First-principles data

Within LDA, Sn6SiGeO16 (space group Pmmm, No. 47) is found to have a reciprocal of the direction-averaged inverse hole effective mass of 1.377 m_0 and an excess enthalpy over a mechanical mixture of Immm Sn3GeO8 and Immm Sn3SiO8 of 2.405 meV atom⁻¹.
Within LDA, a neutral sulfur monovacancy in CuZnS2 (space group P-4m2, No. 115) (32-atom simulation cell) is found to have a DOS near EF (about ±0.4 eV) of 0.493 states/eV per atom.
Within MACE-MPA-0+D3(BJ) (machine-learned potential), the (1 0 0) ZnSnO3 surface (space group C2/m, No. 12) (6.3 Å thick layer) is found to have a surface energy γ of 0.9 J/m^2.
kappa-Fe3AlC (space group Pm-3m, No. 221) was studied in PBEsol (remark: doubtful), where its bulk modulus K equals 180 GPa.
the (1 0 0) PdSeS surface (space group Pca21, No. 29) (8.5 Å thick layer) was studied in PBE, where its E_vac − E_VBM equals 5.1 eV.
Within PBEsol, the (0001) surface of corundum V2O3 (space group R-3c) (9.5 Å film) (remark: doubtful) is found to have a largest single-site spin moment (m_max) of 1.210 μB.
Within PBE, a neutral nitrogen monovacancy (next to 1 Ge and 2 Si) in Ge3Si3N8 (space group R3, No. 146) (28-atom simulation cell) is found to have a net spin magnetic moment per cell of 1 μB and a largest single-site spin moment (m_max) of 0.088 μB.
A (100) film of AlSb (about 14 Å thick, with P for the outermost Sb) was studied in LDA, where its E_vac − EF equals 4.5 eV.
AlGa7N8 (space group F-43m, No. 216) was studied in SevenNet-l3i5 (machine-learned potential), where its formation energy per atom equals -0.6 eV/atom.
the (1 1 0) β-LiAl surface (space group Fd-3m, No. 227) (4.5 Å thick layer) was studied in r²SCAN, where its calculated Eg equals 0.0 eV. Experiment gives bulk LiAl (NaTl type, Fd-3m) a band gap of 0 eV (metallic, no gap).
HfZrGe2O8 (space group I-4m2) was studied in LDA, where its volume per atom equals 11 Å3/atom.
Within WC, a neutral P-on-In antisite (next to 3 P and 1 Sb) in In2PSb (space group R3m) (28-atom cell) is found to have a DOS near EF (about ±0.4 eV) of 0.109 states/eV per atom.
A vanadium-for-molybdenum substitution in WMoO6 (space group P4/nmm, No. 129) (1 out of 4) was studied in r²SCAN, where its a equals 5.275 Å, its lattice parameter c equals 8.041 Å, its average distance from the dopant site to its 5 nearest neighbors equals 1.833 Å and its ΔV/V (per-atom volumes) equals -0.721 %.
Mn2VPO7 (space group Cm, No. 8) was studied in PBE, where its mean interatomic distance between vanadium and its 4 nearest neighbouring atoms equals 1.766 Å and its mean interatomic distance between phosphorus and its 4 nearest neighbouring atoms equals 1.558 Å.
A 2D sheet of Sb2Te3 (space group R-3m, No. 166) (2-layer stack) was studied in revPBE+D3(BJ), where its calculated Eg equals 0.4 eV. When bulk Sb2Te3 (R-3m) is measured, the band gap is 0.3 eV (300 K).
A neutral S vacancy (next to 3 Mg and 1 Zn) in MgZn3S2Se2 (space group P3m1) (32-atom cell, from the pure elements) was studied in PET-OMAD-S (machine-learned potential), where its defect formation enthalpy ΔHf equals 3.8 eV.
the (0 1 0) In3Al2As4Sb surface (space group Cm, No. 8) (8.5 Å thick layer) was studied in optB88-vdW, where its electron affinity (EA) equals 4.2 eV.
The (11-20) surface of MgZnO2 (space group R3m) (9.8 Å film) was studied in LDA, where its E_vac − E_VBM equals 5.8 eV.
Within PBE, a vanadium-for-titanium substitution (site 2 of 2) in ZrTi3O8 (space group C222, No. 21) (1 out of 9) is found to have an a of 5.440 Å, a b of 10.06 Å, a lattice parameter c of 5.448 Å, an average distance from the dopant site to its 6 nearest neighbors of 2.014 Å and a ΔV/V (per-atom volumes) of 0.198 %.
Sc2BiAlO6 (space group R3) was studied in PBE, where its electron effective mass equals 0.90 m_0.
Within PBEsol, Sc3In2GaN6 (space group C2, No. 5) (remark: doubtful: it includes the strain energy of another functional's geometry) is found to have an excess enthalpy over a mechanical mixture of C2 ScInN2 and C2 ScGaN2 of 10.22 meV atom⁻¹.
HfZr2N4 (space group I-42d, No. 122) was studied in r²SCAN, where its calculated Eg equals 1.9 eV.
TiSb2 (space group I4/mcm, No. 140) was studied in PBEsol, where its a equals 6.640 Å and its lattice parameter c equals 5.710 Å. As measured, TiSb2 (I4/mcm) has a = 6.654, c = 5.806 Å (C16).
Within TPSS, an indium-for-tin substitution in SnGeSiN4 (space group Cc, No. 9) (1 out of 4) is found to have a net spin magnetic moment per cell of 0.999 μB and a largest single-site spin moment (m_max) of 0.141 μB.